{"compound": "Sn4SSe2Te", "space_group": "I-4m2", "system": "on the lattice of Pb4SSe2Te", "method": "TPSS", "calculated band-gap energy [eV]": 0.00}
{"compound": "Ni4La2GeSb3", "space_group": "P-4m2", "method": "r2SCAN", "remark": "doubtful", "electronic density of states near the Fermi level (within about 0.2 eV) [states/eV per atom]": 0.469}
{"compound": "GaInAs2", "space_group": "Cmmm", "method": "mBEEF", "remark": "doubtful: it includes the strain energy of another functional's geometry", "enthalpy of formation [eV per atom]": 0.23}
{"compound": "MnS2", "space_group": "P6_3mc", "system": "spin-parallel state", "method": "rev-vdW-DF2", "net spin moment [μ_B/atom]": 0.94}
{"compound": "BiNiNb2", "space_group": "P2_1/m", "system": "(010)-plane biaxial strain: +1%, cell clamped out of plane", "method": "v2-sregTM", "electronic density of states near the Fermi level (within about 0.2 eV) [states/eV per atom]": 0.860}
{"compound": "Ga4Pd2Sc3", "space_group": "P-6", "method": "rev-vdW-DF2", "electronic density of states near the Fermi level (within about 0.2 eV) [states/eV per atom]": 0.372}
{"compound": "Bi5Cu4U2", "space_group": "I4/mmm", "method": "PET-OMat-S (machine-learned potential)", "remark": "not the ground state", "C44 [GPa]": 19.70, "Poisson's ratio (Voigt–Reuss–Hill average)": 0.342, "polycrystalline longitudinal sound velocity [km/s]": 2.858, "polycrystalline shear wave velocity [km/s]": 1.401, "elastic Debye temperature θ_D [K]": 163.5}
{"compound": "AuMgBa", "space_group": "P-62m", "method": "PBEsol", "remark": "doubtful: the cells may differ in a second way, such as a distortion that only some of them made, so their differences needn't come from the stated change", "electronic density of states near the Fermi level (within about 0.2 eV) [states/eV per atom]": 0.759}
{"compound": "CoIrHfSc", "space_group": "F-43m", "system": "biaxial ε_∥ = +1%, (110) plane", "method": "PBEsol+DMFT", "largest long-lived d-shell local moment in the paramagnetic state [Bohr magnetons]": 0.626, "largest instantaneous d-shell magnetic moment [Bohr magnetons]": 1.507, "mass enhancement m*/m": 1.878}
{"compound": "Ru7Ge3Si", "space_group": "P-6m2", "method": "r²SCAN+D3(BJ)-ATM", "net spin moment [μ_B/atom]": 0.30}
{"compound": "Zr7W6O30", "space_group": "P3", "method": "PBEsol", "V/N [Å³ per atom]": 13.9}
{"compound": "In4NPAs2", "space_group": "P-4m2", "method": "r2SCAN", "optical reflectance for 589 nm light [%]": 28.51, "RI at 589 nm": 3.098, "extinction coefficient at 589 nm": 0.734, "RI at 193 nm": 1.616, "extinction coefficient at 193 nm": 2.355}